First-principles data

NaSn6Ge24MoTe32 (0 0 1) (space group Cm, no. 8) / r2SCAN+rVV10 / E_surf 0.36 J/m^2
W4BeB4 (space group Amm2), (100) surface / r2SCAN / E_surf 2.84 J/m^2
Ba2ScInSnO3 (2 0 3) (space group P4/nmm, no. 129) / r2SCAN / E_surf 0.59 J/m^2
Ru7IrB16 (2 1 0) (space group Pmm2, no. 25) / r2SCAN / E_surf 1.95 J/m^2
Zr2TaRe3 (11-23) (space group R-3m, no. 166) / r2SCAN / E_surf 2.96 J/m^2
Ga2TiO5 (space group Cmcm), (011) surface / r2SCAN (remark: may be polar) / E_surf 1.44 J/m^2
La2SbS (10-14) (space group R-3m, no. 166) / r2SCAN+rVV10 / E_surf 0.71 J/m^2
LuGa3 (0001) (space group P6_3/mmc, no. 194) / r2SCAN / E_surf 1.14 J/m^2